grain boundary diffusion of Sn along the Σ5 (210)[001] symmetric tilt grain boundary in fcc Rh; RPBE (remark: the same calculation in r2SCAN missed its lab check); activation energy for diffusion along [001] (including any defect formation energy): 1.83 eV; activation energy for diffusion along [1$\bar{2}$0] (including any defect formation energy): 2.29 eV; activation energy difference relative to bulk diffusion, along the easiest direction: -1.33 eV; Q$_{gb}$,min − Q$_{bulk}$ + E$_{seg}$: -1.92 eV